First-principles data

r2SCAN+D3(BJ)-ATM gives Hf3SnO8 (space group I-42m) (+2.4% equibiaxial strain in (001)) (remark: without LO-TO splitting) a highest zone-center phonon frequency of 693 cm⁻¹.

r2SCAN gives InGa2Al3Sb6 (space group P3m1) (at 1 GPa) (remark: without LO-TO splitting) a highest zone-center phonon frequency of 335 cm⁻¹.

PBEsol predicts that Mg3N2 (space group R-3c) (remark: without LO-TO splitting) has a highest zone-center phonon frequency of 550 cm⁻¹.

PET-OMAD-S (machine-learned potential) gives PdSn2 (space group I4/mcm) (remark: without LO-TO splitting) a highest zone-center phonon frequency of 174 cm⁻¹.

MACE-MPA-0 (machine-learned potential) gives In5NP2As2 (space group R3m) (-1.6% equibiaxial strain in (0001)) (remark: without LO-TO splitting) a highest zone-center phonon frequency of 510 cm⁻¹.

PBEsol gives Ba2In2O5 (space group P4/mmm) (remark: without LO-TO splitting) a highest zone-center phonon frequency of 698 cm⁻¹.

Stillinger-Weber (force field) predicts that Cd3HgZn3Se7 (space group R3m) (remark: without LO-TO splitting) has a highest zone-center phonon frequency of 319 cm⁻¹.

HSE06 predicts that Mg2Zn3Se3Te2 (space group R3m) (remark: without LO-TO splitting) has a highest zone-center phonon frequency of 318 cm⁻¹.

r2SCAN predicts that Fe2CrCSn (space group P4/mmm) ([001] axis strained uniaxially by -3%) (remark: without LO-TO splitting) has a highest zone-center phonon frequency of 655 cm⁻¹.

PET-OMAD-S (machine-learned potential) gives ScTaO4 (space group I-4m2) ([001] axis strained uniaxially by -2.25%) (remark: without LO-TO splitting) a highest zone-center phonon frequency of 676 cm⁻¹.

r2SCAN predicts that α-B (space group R-3m) (remark: without LO-TO splitting) has a highest zone-center phonon frequency of 1191 cm⁻¹.

SevenNet-l3i5 (machine-learned potential) gives Mn3HgTe4 (space group Pm) (remark: not the ground state; without LO-TO splitting) a highest zone-center phonon frequency of 168 cm⁻¹.

PBEsol gives tetragonal perovskite SrRuO3 (space group I4/mcm) (+0.5% equibiaxial strain in (110)) (remark: without LO-TO splitting) a highest zone-center phonon frequency of 657 cm⁻¹.

SevenNet-l3i5 (machine-learned potential) predicts that LaYGa2 (space group Amm2) (remark: without LO-TO splitting) has a highest zone-center phonon frequency of 158 cm⁻¹.

AM05 predicts that inverse perovskite Sr3PbO (+1% equibiaxial strain in (110)) (remark: without LO-TO splitting) has a highest zone-center phonon frequency of 244 cm⁻¹.

PBEsol predicts that Sn5Si3 (space group P-43m) (remark: without LO-TO splitting) has a highest zone-center phonon frequency of 326 cm⁻¹.

HSE06 predicts that Cs3O4F (space group I4/mmm) (same cell size and shape as Rb3O4F) (remark: without LO-TO splitting) has a highest zone-center phonon frequency of 1286 cm⁻¹.

MACE-MPA-0 (machine-learned potential) predicts that BaIrGe2 (space group R-3m) (remark: without LO-TO splitting) has a highest zone-center phonon frequency of 160 cm⁻¹.

HSE06 predicts that Mn2CoGe (space group F-43m) (under biaxial strain of -3% in the (001) plane, other dimensions fixed) (remark: doubtful: the run may have ended in a false, metastable or unconverged electronic or spin state; without LO-TO splitting) has a highest zone-center phonon frequency of 301 cm⁻¹.

r2SCAN predicts that RuCo2Ni2 (space group R-3m) (under biaxial strain of +1.6% in the (0001) plane, other dimensions fixed) (remark: without LO-TO splitting) has a highest zone-center phonon frequency of 274 cm⁻¹.

PBEsol gives NaLaSe2 (space group R-3m) (remark: without LO-TO splitting) a highest zone-center phonon frequency of 178 cm⁻¹.

HISS gives LiFe2IO6 (space group R3) (remark: without LO-TO splitting) a highest zone-center phonon frequency of 754 cm⁻¹.

PET-MAD-S 1.6 (machine-learned potential) gives Hg7Se5Te2 (space group R-3m) (remark: without LO-TO splitting) a highest zone-center phonon frequency of 137 cm⁻¹.

PBEsol gives HfTiPd (space group P4/nmm) (same cell size and shape as HfTiCu) (remark: without LO-TO splitting) a highest zone-center phonon frequency of 315 cm⁻¹.